DFT results

With HSE, we obtain for BaSrZr<sub>2</sub>O<sub>6</sub> in I-42m, tetragonal a formation energy of -3.41 eV per atom.
Calculations on RbVMoCl6 in P1 with r²SCAN+U+rVV10 yield a formation energy of -1.62 eV per atom.
Calculations on Sr<sub>2</sub>ScMoO<sub>6</sub> in P-1, triclinic with r²SCAN+U yield a formation energy of -3.12 eV per atom.
Calculations on NaCuO in I4/mmm, tetragonal with r²SCAN+rVV10 yield a formation energy of -1.10 eV per atom.
With GGA-PBE, we obtain for Ti<sub>5</sub>B<sub>2</sub>C<sub>4</sub> in R-3m, rhombohedral a formation energy of -0.89 eV per atom.
With GGA-PBE, we obtain for Ru<sub>2</sub>OsIr<sub>3</sub>Zn<sub>2</sub> in P-6m2, hexagonal a formation energy of -0.10 eV per atom.
With r²SCAN, we obtain for Zr2AlN in P63/mmc a formation energy of -1.20 eV per atom.
Calculations on Hg<sub>3</sub>AsS<sub>4</sub>Cl in P6<sub>3</sub>mc, hexagonal with HSE06+D3 yield a formation energy of -0.33 eV per atom.
With HSEsol, we obtain for KAlSe2 in C2/c a formation energy of -1.29 eV per atom.
Calculations on thortveitite-type cadmium pyrovanadate with r²SCAN+U yield a formation energy of -2.08 eV per atom.
With r²SCAN, we obtain for LaRh<sub>2</sub>B<sub>3</sub> in P6/mmm, hexagonal a formation energy of -0.02 eV per atom.
With r²SCAN, we obtain for FePtSb<sub>4</sub> in P2/m, monoclinic a formation energy of -0.22 eV per atom.
Calculations on CaNb3O6 in P6322 with GGA-PBEsol yield a formation energy of -2.75 eV per atom.
Calculations on MnFeCl4 in P-421m with r²SCAN+U yield a formation energy of -1.40 eV per atom.
Calculations on elpasolite Cs<sub>2</sub>NaLuF<sub>6</sub> with r²SCAN0 yield a formation energy of -3.66 eV per atom.
Experimentally, KCN (I, Fm-3m) has a formation enthalpy of -113.47 kJ/mol (298.15 K, solution calorimetry). With r²SCAN, we obtain for KCN in Cc a formation energy of -0.38 eV per atom.